Computed values

(10-10)-oriented NiWP2 surface (space group P63/mmc), film 8.6 angstroms in thickness | r²SCAN | surface energy σ: 1.90 J m-2
(10-10)-oriented Sc6WSb2 surface (space group P-62m), film 6.5 angstroms in thickness | mBEEF (remark: doubtful: it includes the strain energy of another functional's geometry) | surface energy σ: 0.98 J m-2
(11-20)-oriented Ti4C2AsP surface (space group P-6m2), film 4.7 angstroms in thickness | r²SCAN+SOC | surface energy σ: 2.28 J m-2
(110)-oriented NbRh5In4 surface (space group P4/mmm), film 8.6 angstroms in thickness | GGA-PBEsol | surface energy σ: 1.58 J m-2
(101)-oriented WPd5Cu4 surface (space group P4/mmm), film 11.0 angstroms in thickness | LDA (VWN) (remark: doubtful: it includes the strain energy of another functional's geometry) | surface energy σ: 2.34 J m-2
(110)-oriented HfRu2Ge surface (space group Fm-3m), film 8.8 angstroms in thickness | HSE12s (remark: doubtful: it includes the strain energy of another functional's geometry) | surface energy σ: 2.50 J m-2
(100)-oriented YRh2GaSi surface (space group P4/nmm), film 4.1 angstroms in thickness | AM05 (remark: doubtful: it includes the strain energy of another functional's geometry) | surface energy σ: 1.69 J m-2
(010)-oriented Bi2SSe2 surface (space group Pnma), film 8.1 angstroms in thickness | GGA-PBEsol | surface energy σ: 0.36 J m-2